First-principles data

[LAK on r²SCAN geometries] non-crystalline Ga2O3, O atom (bonded to 3 Ga; 3.15 Å from the defect) at an O vacancy (charge +2; the missing O was bonded to 3 Ga; nearest metals Ga at 2.6 Å, Ga at 2.8 Å, Ga at 2.8 Å, Ga at 3.0 Å and Ga at 3.2 Å) (remark: such values missed their lab check; a learned potential made the glass): quadrupole coupling C_Q of ¹⁷O = 5.44 MHz
[scalar-relativistic ωB97M-V] pair of neutral B and Ir atoms in vacuum, lowest electronic state found, head-on collision, by centre-of-mass energy (remark: not checked against measurements): distance of closest approach (at 1000 eV) = 0.4207 Å, distance of closest approach (at 3000 eV) = 0.2755 Å
[LAK on r²SCAN geometries] amorphous 1:1:4 indium-gallium-zinc oxide, O atom (bonded to 1 In, 1 Ga and 2 Zn; to 1 Ga and 2 Zn without the defect; 2.56 Å from the defect) at an O vacancy (charge +2; the missing O was bonded to 1 In, 1 Ga and 1 Zn; nearest metals Ga at 1.9 Å, In at 2.1 Å, Zn at 2.3 Å, Zn at 3.2 Å and Zn at 3.3 Å) (remark: such values missed their lab check; a learned potential made the glass; includes a lasting rearrangement of the glass): quadrupole coupling C_Q of ¹⁷O = 3.56 MHz
[r²SCAN+rVV10//rev-vdW-DF2] surface reaction Ti(NH)F3_ads → TiF3_ads + NH_ads at the N/Ti-terminated (100) surface of TiN (remark: the same calculation in rev-vdW-DF2 missed its lab check): activation barrier from the adsorbed reactant = 2.85 eV
[PBE0-D3(BJ) on r²SCAN+rVV10 geometries] non-crystalline SiBCN with 8 atom % H (represented by Si28B24N54C8H10), reaction Si-C + H2O → Si-OH + H-C of one molecule with one Si-C bond, at one 1.93 Å bond picked for a low transition state, with the attacked Si bonded to 3 N and 1 C, and the leaving C to 2 B and 2 Si at angles of 95°, 112° and 129° to the bond (remark: the glass is a bond-switching model; this glass's gap and easiest reactions may be those of defects; a higher saddle may lie on the way): theoretical gap of the cell at Γ (at the transition state) = 3.81 eV
[B2GP-PLYP-D3(BJ)//ωB97X-D3(BJ)] gaseous IrH(CO)4, name: tetracarbonylhydridoiridium (remark: not checked against measurements): vertical ionization energy = 9.22 eV, adiabatic ionization energy = 8.36 eV, adiabatic electron affinity = 0.54 eV, anion vertical detachment energy = 1.69 eV
[RPBE] single copper atom on the (111) face of aluminum, unreacted with the surface (remark: the same calculation in r2SCAN+rVV10 missed its lab check): binding energy against the free atom (positive if bound) = 2.45 eV
[r²SCAN on r²SCAN+rVV10 geometries] Ru(0001)-(2×2) with 0.25 ML of O in hcp sites, N atom (bonded to 2 C and Al; one of 3 alike) of intact adsorbed Al(NMe2)3, coverage 0.99 per nm²: Bader charge of N (ground state) = -1.46 e, Bader charge of N (with the core hole, counting its charge) = -1.30 e, adsorbate's gain of Bader electrons with the core hole (which overstates the charge transfer) = 0.56